- monoclinic PdAuF$_{5}$ [C2/c, No. 15]: r2SCAN hole mass (at 5° from the normal to the ab plane) 1.8 m_e, hole mass (at 5° from a) 6.7 m_e, hole mass (along b) 15 m_e
- orthorhombic Na$_{5}$CeS$_{4}$ [Immm, No. 71]: r2SCAN+rVV10 hole mass (along a) 28 m_e
- rhombohedral AcBiCd$_{2}$O$_{6}$ [R3, No. 146]: r2SCAN hole mass (in the ab plane) 4.0 m_e, hole mass (along c) 7.4 m_e
- Sr3Rh2O9 [R-3c]: r2SCAN hole mass (in the ab plane) 9.4 m_e, hole mass (along c) 2.5 m_e
- triclinic RbRuHCl$_{6}$ [P-1, No. 2]: r2SCAN+rVV10 hole mass (at 13° from b) 5.8 m_e, hole mass (at 18° from [11−1]) 13 m_e, hole mass (at 5° from [101]) 33 m_e
- rhombohedral GdCrF$_{6}$ [R-3, No. 148]: r2SCAN+U hole mass (in the ab plane) 24 m_e, hole mass (along c) 17 m_e
- monoclinic Bi$_{4}$CdS$_{7}$ [Cm, No. 8]: r2SCAN+rVV10 hole mass (at 14° from a) 0.52 m_e, hole mass (along b) 0.54 m_e, hole mass (at 14° from the normal to the ab plane) 1.1 m_e
- CrI2·2H2O [C2/m]: r2SCAN+U+rVV10 hole mass (at 2° from c) 0.49 m_e, hole mass (at 2° from the normal to the bc plane) 5.6 m_e, hole mass (along b) 20 m_e
- trigonal RaAl$_{2}$Si$_{2}$O$_{8}$ [P-3, No. 147]: r2SCAN hole mass (in the ab plane) 18 m_e, hole mass (along c) 2.5 m_e
- monoclinic Ca$_{4}$FeGa$_{3}$O$_{10}$ [P2$_{1}$/c, No. 14]: r2SCAN+U hole mass (along b) 4.9 m_e, hole mass (at 2° from a) 12 m_e, hole mass (at 2° from the normal to the ab plane) 35 m_e
- tetragonal Zn$_{3}$BeS$_{4}$ [I-42m, No. 121]: r2SCAN hole mass (in the ab plane) 0.77 m_e, hole mass (along c) 0.76 m_e
- tetragonal Ra$_{2}$H$_{2}$Po [I4/mmm, No. 139]: r2SCAN+rVV10 hole mass (in the ab plane) 0.96 m_e, hole mass (along c) 26 m_e
- triclinic C$_{13}$H$_{15}$NO$_{6}$ [P-1, No. 2]: r2SCAN+rVV10 hole mass (along a) 2.1 m_e
- tetragonal SrAu$_{2}$O$_{4}$ [I4$_{1}$/a, No. 88]: r2SCAN hole mass (in the ab plane) 5.6 m_e, hole mass (along c) 5.1 m_e
- rhombohedral Ni(OH)Cl [R3m, No. 160]: r2SCAN+U+rVV10 hole mass (in the ab plane) 1.5 m_e
- orthorhombic HoCuS$_{2}$ [Pnma, No. 62]: r2SCAN hole mass (along b) 0.69 m_e, hole mass (along c) 1.4 m_e, hole mass (along a) 2.1 m_e
- rhombohedral Mg$_{3}$Ni$_{3}$PdO$_{8}$ [R-3m, No. 166]: r2SCAN+U hole mass (in the ab plane) 1.5 m_e
- BaPtH₄ [Immm, no. 71]: r2SCAN hole mass (along b) 0.62 m_e, hole mass (along a) 0.98 m_e, hole mass (along c) 0.99 m_e
- HgS2O6F2 [P-3]: r2SCAN+rVV10 hole mass (in the ab plane) 2.0 m_e
- orthorhombic Ca$_{11}$GaP$_{9}$ [Iba2, No. 45]: r2SCAN hole mass (along a) 0.33 m_e, hole mass (along c) 0.54 m_e, hole mass (along b) 1.2 m_e
- orthorhombic Tl$_{2}$AgCuS$_{2}$ [Ibam, No. 72]: r2SCAN+rVV10 hole mass (along a) 0.35 m_e, hole mass (along c) 1.3 m_e, hole mass (along b) 3.8 m_e
- monoclinic VSbO$_{5}$ [C2/c, No. 15]: r2SCAN hole mass (at 5° from c) 2.6 m_e, hole mass (along b) 7.3 m_e, hole mass (at 5° from the normal to the bc plane) 8.4 m_e
- Na2MgPt2O6 [C2/m]: r2SCAN hole mass (at 8° from a) 1.2 m_e, hole mass (along b) 2.5 m_e, hole mass (at 8° from the normal to the ab plane) 6.6 m_e
- triclinic Rb$_{3}$NbF$_{6}$ [P-1, No. 2]: r2SCAN hole mass (at 9° from b) 49 m_e